## CsCl-type RuAl, Pt replacing Ru (PtRu), 1 of 16 replaced
PBE results
substitution energy E_sub: -1.35 eV

## ordered WGe0.25Si1.75 (space group No. 38), Zn replacing Si (ZnSi) (site 3 of 5), 1 of 14 replaced
PBEsol results
remark: doubtful: it includes the strain energy of another functional's geometry
substitution energy E_sub: 0.80 eV

## O4 Ta1 W1 (space group No. 113), N replacing O (NO) (next to 2 Ta and 1 W), 1 of 16 replaced
PBE results
substitution energy E_sub: 2.80 eV

## inverse perovskite Sr3SnO, Sb replacing Sn (SbSn), 1 of 7 replaced
r²SCAN results
substitution energy E_sub: -0.46 eV

## Ag9 Au1 In2 (space group No. 123), Cd replacing In (CdIn), 1 of 4 replaced
r²SCAN results
remark: doubtful
substitution energy E_sub: -0.07 eV

## ordered InP0.8As0.2 (space group No. 8), Ge replacing P (GeP) (site 3 of 4), 1 of 12 replaced
rev-vdW-DF2 results
remark: doubtful: it includes the strain energy of another functional's geometry
substitution energy E_sub: 1.18 eV

## C1 Ge2 Si1 (space group No. 115), Al replacing Si (AlSi), 1 of 8 replaced
r²SCAN results
substitution energy E_sub: 0.79 eV

## tetragonal scheelite BiVO4, Pb replacing Bi (Pb(Bi)), 1 of 4 replaced
r²SCAN results
remark: doubtful: it includes the strain energy of another functional's geometry
substitution energy E_sub: 1.15 eV

## ordered Ge0.75Si0.25 (space group No. 156), B replacing Si (BSi) (site 1 of 2), 1 of 8 replaced
PBE results
substitution energy E_sub: 0.97 eV

## Hf1 O8 Sn3 (space group No. 47), Ga replacing Sn (GaSn) (site 2 of 3), 1 of 6 replaced
PBE results
remark: doubtful: it includes the strain energy of another functional's geometry
substitution energy E_sub: 1.23 eV

## mullite-type Bi2Al4O9, Pb replacing Bi (PbBi), 1 of 4 replaced
PBE results
remark: doubtful: it includes the strain energy of another functional's geometry
substitution energy E_sub: 1.53 eV

## Ge2 Sc2 Te5 (space group No. 164), Zn replacing Sc (ZnSc), 1 of 8 replaced
rVV10 results
remark: doubtful
substitution energy E_sub: 2.35 eV

## γ-Si3N4, Al replacing Si (AlSi) (6-fold site), 1 of 12 replaced
PBE+D3 results
remark: doubtful: it includes the strain energy of another functional's geometry
substitution energy E_sub: 1.30 eV

## Be1 Cd5 S3 Se3 (space group No. 156), P replacing S (PS) (site 1 of 3), 1 of 12 replaced
r²SCAN results
substitution energy E_sub: 2.44 eV

## luzonite-type In0.25Ga0.75As, Cd replacing Ga (CdGa), 1 of 12 replaced
SevenNet-0 (machine-learned potential) results
substitution energy E_sub: 0.46 eV

## ThCr2Si2-type ScCo2Si2, Pt replacing Co (PtCo), 1 of 10 replaced
PBE results
remark: doubtful: it includes the strain energy of another functional's geometry
substitution energy E_sub: -0.43 eV

## ordered SnS0.75Se1.25 (space group No. 6), P replacing S (PS) (site 1 of 3), 1 of 6 replaced
r2SCAN+D3(BJ) results
remark: doubtful
substitution energy E_sub: 2.13 eV

## Al1 Nb1 Ru4 Ti2 (space group No. 166), Zn replacing Al (ZnAl), 1 of 4 replaced
AM05 results
remark: doubtful: it includes the strain energy of another functional's geometry
substitution energy E_sub: 1.37 eV

## B1 N1 (space group No. 216), C replacing N (CN), 1 of 27 replaced
LDA results
remark: doubtful: it includes the strain energy of another functional's geometry
substitution energy E_sub: 5.26 eV

## B2NP (space group R3m), Ga substituting for B (next to 1 N), 1 in 26
PBE results
remark: doubtful: it includes the strain energy of another functional's geometry
substitution energy E_sub: 4.86 eV

## Al1 C1 Nb1 Ti1 (space group No. 187), Hg replacing Al (HgAl) (next to 6 Al and 6 Ti), 1 of 8 replaced
AM05 results
remark: doubtful: it includes the strain energy of another functional's geometry
substitution energy E_sub: 0.39 eV

## ordered Hf0.6Zr0.4N (space group No. 12), O replacing N (ON) (next to 6 Hf), 1 of 15 replaced
SevenNet-l3i5 (machine-learned potential) results
substitution energy E_sub: -1.12 eV

## N1 Na1 O2 (space group No. 44), C replacing N (CN), 1 of 8 replaced
PBEsol results
substitution energy E_sub: -0.76 eV

## cubic CsLiMoO4, Mg replacing Li (MgLi), 1 of 4 replaced
PBEsol results
substitution energy E_sub: 0.90 eV

## B1 Ga1 P2 (space group No. 160), Sn replacing Ga (SnGa), 1 of 7 replaced
LDA results
remark: doubtful: it includes the strain energy of another functional's geometry
substitution energy E_sub: 1.77 eV

## ordered Hg0.5Zn0.5Te (space group No. 160), In replacing Zn (InZn), 1 of 7 replaced
r²SCAN results
remark: doubtful
substitution energy E_sub: 0.61 eV

## MgZn3O4 (space group P3m1), N substituting for O (site 4 of 4), 1 in 16
MACE-MPA-0 (machine-learned potential) results
substitution energy E_sub: 4.45 eV

## ordered Cd0.5Hg0.5S0.75Se0.25 (space group No. 160), Al replacing Hg (AlHg) (next to 3 S and 1 Se), 1 of 8 replaced
PBE results
substitution energy E_sub: -1.43 eV

## WMo3SeTe7 (space group P3m1), Cr substituting for Mo (site 3 of 3), 1 in 12
r2SCAN+rVV10 results
substitution energy E_sub: 1.04 eV

## Al1 La1 O6 Sc1 Y1 (space group No. 146), Ba replacing La (BaLa), 1 of 4 replaced
PBEsol results
remark: doubtful: it includes the strain energy of another functional's geometry
substitution energy E_sub: 3.87 eV

## S2 Se1 Zn3 (space group No. 44), Ga replacing Zn (GaZn) (next to 2 S and 2 Se), 1 of 15 replaced
PBEsol results
substitution energy E_sub: 1.52 eV

## YSc2N3 (space group C2/m), O substituting for N (site 1 of 2), 1 in 15
MS2 results
remark: doubtful: it includes the strain energy of another functional's geometry
substitution energy E_sub: -3.30 eV